DFT results

At the r2SCAN meta-GGA level, a Zn atom (bonded to 4 O at 1.87 to 2.12 Å) in amorphous InGaZnO4 quenched at 270 K/ps (sample 6, generated by quenching, no defect introduced) (remark: such values missed their lab check; a learned potential made the glass; the sign means little, as η is near 1) shows a quadrupole coupling C_Q of ⁶⁷Zn of -31.5 MHz and a field-gradient asymmetry η of 0.90.
At the HSE06 on r2SCAN+rVV10 geometries level, a slab model of the monoclinic HfO2 (001) surface (P21/c, free-standing, 6 cation layers) (3 H2O adsorbed on each surface per 26 Å² cell) (remark: not checked against measurements) shows an energy relative to the bulk monoclinic (P21/c) phase and free H2O at 0 K of -81.4 meV per cation.
According to r2SCAN meta-GGA, the complex formed by zirconium substituting for silicon and fluorine substituting for oxygen (Zr_Si–F_O) in alpha-quartz silicon(IV) oxide (P3_221, trigonal) (charge -1, atom: Zr with 3 O at 1.96 to 2.01 Å and 1 F at 1.99 Å, part of the defect) has a Bader charge of Zr (ground state) of 2.51 e.
According to HSE06 hybrid DFT, manganese substituting for silicon (Mn_Si) in 4H-carborundum (at the 2a Wyckoff position, CN = 4 (C), d_avg = 1.88 Å, Δμ_i = 0 for all exchanged species, referenced to the pure elements) (remark: a hybrid suits this metal reservoir poorly; not checked against measurements) has a formation energy with Fermi level in mid gap of 3.12 eV, a most stable charge with Fermi level in mid gap of -1 e, a formation energy with Fermi level at valence band top (charge +1) of 2.14 eV, a formation energy with Fermi level at valence band top (charge 0) of 3.19 eV, a formation energy with Fermi level at valence band top (charge -1) of 4.69 eV and a formation energy with Fermi level at valence band top (charge -2) of 6.79 eV.
According to a mean-field microkinetic model on r2SCAN+rVV10//rev-vdW-DF2 (worse than guessing on published processes), thermal ALD of PtSi on Si-terminated PtSi(011) (axes b < a < c) from Pt(MeCp)(CH3)3, then SiH2Cl2 (doses: 10 Pa for 2 s then 100 Pa for 10 s, with 5 s purges) (remark: this model missed its lab check; growth from the precursor alone may be false; the model has no sink for the precursor's carbon, so any that stays limits growth; some by-products' volatility is assumed; saturation is unsure, as dense layers rebuild the surface; no growth of PtSi, with solid C favoured; that may be false, as this functional puts deposition too far uphill; not yet steady) has a net Pt growth per cycle (400 °C) of 0.0064 atoms/nm² and a net Si growth per cycle (400 °C) of 0.0058 atoms/nm².
At the HSE06 (partly with r2SCAN force constants) + T-matrix and Boltzmann transport level, titanium substituting for tin (Ti_Sn) in rutile tin(IV) oxide (P4_2/mnm, tetragonal) (neutral defect, directionally averaged) (remark: the same calculation in r2SCAN missed its lab check) shows a lattice thermal conductivity at 300 K (1e17 defects/cm³) of 47.7 W/(m K), a lattice thermal conductivity at 300 K (1e18 defects/cm³) of 47.7 W/(m K), a lattice thermal conductivity at 300 K (1e19 defects/cm³) of 47.2 W/(m K), a lattice thermal conductivity at 300 K (1e20 defects/cm³) of 43.0 W/(m K) and a lattice thermal conductivity at 300 K (1e21 defects/cm³) of 27.3 W/(m K).
At the HSE06-D3(BJ)//r2SCAN+rVV10 level, the reaction Hf(CH3)2* + F* + CH4(g) → Hf(CH3)3* + HF(g) at a top Hf atom (originally bonded to 6 F) on amorphous HfF4 (1.39 nm² cell) (remark: not checked against measurements; one site of one small amorphous model) shows a reaction energy of the ligand's uptake of 2.79 eV.
According to r2SCAN meta-GGA, N on C's site in a stack of monoclinic HfO2(001) between Ti3AlC(001) electrodes (depth in electrode 2.1 Å (from interface 1), coordination 6 Ti, sheet density 7.5×10¹³ cm⁻²) (remark: one site in one model; not checked against measurements) has a formation energy at the electrode's Fermi level (against N2 molecules and graphite) of -2.06 eV.
According to r2SCAN-D4//ωB97X-D3(BJ), the gas-phase dissociative electron attachment e⁻ + SiHFBrI → SiHFBr⁻ + I (remark: not checked against measurements) has a thermochemical threshold energy at 0 K of 1.12 eV.
At the r2SCAN+SOC + Boltzmann transport with a constant mean free path level, NaHg2 (P6/mmm) (r2SCAN structure) (remark: not checked against measurements; the lattice has imaginary phonons at 295 K in one or more functionals) shows a transverse orbital magnetoresistance Δρ/ρ (averaged over three axes, with field times mean free path at 100 T nm) of 1.1 %, a transverse orbital magnetoresistance Δρ/ρ (averaged over three axes, with field times mean free path at 1000 T nm) of 29 %, a longitudinal orbital magnetoresistance Δρ/ρ (averaged over three axes, with field times mean free path at 100 T nm) of 0.35 % and a longitudinal orbital magnetoresistance Δρ/ρ (averaged over three axes, with field times mean free path at 1000 T nm) of 8.5 %.
According to r2SCAN meta-GGA, cubic In2O3 (space group Ia-3) in which Cl replaces 2.08% of the O atoms (9.5×10²⁰ cm⁻³) (periodically repeated neutral dopants, lattice constants fixed at the undoped r2SCAN values, no SOC) (remark: the same calculation in HSE06 missed its lab check) has a calculated change in the band gap (undoped host with as many electrons in jellium) of -0.020 eV, a rise of the absorption edge (undoped host with as many electrons in jellium) of 1.206 eV, an optical effective mass (undoped host with as many electrons in jellium) of 0.388 m_e and a unscreened plasma energy (undoped host with as many electrons in jellium) of 1.84 eV.
According to r2SCAN meta-GGA, a Zn atom (bonded to 4 O; 3.20 Å from the defect) at an O vacancy holding one H (charge +1; as H on metal; the missing O was bonded to 2 In and 1 Zn; nearest metals In at 2.1 Å, In at 2.1 Å, Zn at 2.2 Å, In at 3.2 Å and Zn at 3.2 Å) in amorphous oxide with a metal composition of In:Ga:Zn = 5:1:3 (remark: not checked against measurements; a learned potential made the glass; without the cell's charged background, about 0.2 eV higher per unit of positive charge; with the core hole its sign may differ) has an initial-state Zn 1s binding-energy shift (relative to its element's mean in the defect-free film) of 0.17 eV and an initial-state Zn 1s binding-energy shift (relative to the same atom without the defect) of -0.02 eV.
At the PBE0-D3(BJ)//ωB97X-D3(BJ) level, the gas-phase dissociation OsMe3 → OsMe2 + CH3 (remark: not checked against measurements) shows a bond dissociation energy at 0 K of 2.69 eV.
At the r2SCAN meta-GGA level, iron substituting for boron (Fe_B) in c-boron nitride (most stable geometry for each charge state) (remark: not checked against measurements) shows a relaxation volume (charge 0) of 10.2 Å³, a slope of the formation energy with tensile biaxial strain in the (001) plane (charge 0) of -392 meV/% and a slope of the formation energy with tensile strain under uniaxial stress along [110] (charge 0) of -197 meV/%.
According to RPBE//r2SCAN+rVV10, the etch step CHF3(g) → CHF2 (on 1 Au) + F (on 2 Au) (CHF3 breaking its C-F bond) on Au(111) at zero adsorbate coverage (periodic surface cell, 1.16 nm² in area) (remark: not checked against measurements) has an adsorption energy before reaction (negative if bound) of 0.13 eV and a reaction energy (from the separated reactants to the product) of 2.19 eV.
At the PBE0-D3(BJ)/SMD//B3LYP-D4 with no outer waters level, the aqueous conversion of [Cu(C2H8N2)(OH)] (distorted T-shaped, singlet, ligand bound by 2 amine N) to [Cu(C2H8N2)(OH)] (linear, singlet, ligand bound by 1 amine N) (ligand, in any protonation state: ethylenediamine) (remark: not checked against measurements) shows a standard Gibbs energy change at 25 °C of -1.8 kJ/mol.
At the ωB97X-D3(BJ) level, gaseous InH3(SMe2)⁺ (doublet, in loosely held pieces, cation of: (dimethyl sulfide)trihydridoindium) (remark: DFT may falsely share the charge between the ion's pieces) shows a shortest In-H distance of 1.697 Å and a In-S distance of 3.722 Å.
According to r2SCAN+rVV10, monoclinic HfO2, space group P21/c, with Y on 6.25% and Nb on 6.25% of cation sites (on a (001) polar-phase template at 0% epitaxial strain, in its own energetically favored orientation, one Hf28Y2Nb2O64 quasirandom configuration) has a monoclinic angle of 98.6 degrees, a volume per cation site of 34.20 Å³ and a mean in-plane stress (positive if tensile) of -0.7 GPa.
According to ωB97X-D3(BJ), gaseous W(CO)4(SMe2)⁺ (doublet, cation of: tetracarbonyl(dimethyl sulfide)tungsten) has a Hirshfeld charge on the W atom of 0.20 e, a least positive Hirshfeld charge on one carbonyl ligand of 0.06 e, a most positive Hirshfeld charge on one carbonyl ligand of 0.10 e, a Hirshfeld charge on the dimethyl sulfide ligand of 0.49 e, a Hirshfeld spin population on the W atom of 0.62 and a lowest Hirshfeld spin population on one carbonyl ligand of 0.01.
At the RPBE//r2SCAN+rVV10 level, the reaction Cu(CO)* + I* → Cu vacancy + CuI(CO)(g) at a top Cu atom (originally bonded to 3 I) on CuI(110) facet (periodic surface cell, 1.52 nm² in area) (remark: not checked against measurements; includes a rearrangement of the surface; the vacancy's form may be peculiar to r2SCAN+rVV10) shows a desorption energy of the etch product of 0.63 eV.
According to ωB97M-V/SMD//B3LYP-D4, the Si(OH)2F-NHSiH3 + H3O⁺ acid hydrolysis reaction in water (Si–N cleavage, silicon nitride cluster model) (explicit solvation by 3 further H2O, 1 mol dm⁻³ etchant, by an associative mechanism) (remark: this method missed its lab check) has a Gibbs energy of the product complex relative to the separated reactants (25 °C) of -28.8 kJ/mol.
At the CCSD(T)//ωB97X-D3(BJ) level, the bimolecular gas-phase abstraction step SiH3 + SnCl2 → SiH3Cl + SnCl shows a reaction enthalpy at 298 K of -55.4 kJ/mol.
According to HSE06 on r2SCAN+rVV10 geometries, a free-standing (010) slab of polar orthorhombic (Pca21) ZrO2 with 6 cation layers (c-axis polarization, 2 H2O added to each side of the slab, in-plane cell area 27 Å²) (remark: the same calculation in r2SCAN+rVV10 missed its lab check) has a surface energy (mean of both faces, relative to the crystal and free H2O at 0 K) of -0.1 J/m² and an energy change from the bare film (per H2O taken up, negative if favorable) of -1.507 eV.
At the r2SCAN-D4/SMD//B3LYP-D4 with no outer waters level, the aqueous conversion of [Cu(C2H7NO)(OH)(H2O)2]⁺ (square pyramidal, doublet, ligand bound by 1 alcohol OH and 1 amine N, protonated at coordinated alcohol O) to [Cu(C2H6NO)(H2O)3]⁺ (square pyramidal, doublet, ligand bound by 1 alcohol O and 1 amine N) (balanced by liquid water; ligand, in any protonation state: ethanolamine) (remark: not checked against measurements) shows a standard Gibbs energy change at 25 °C of -7.1 kJ/mol.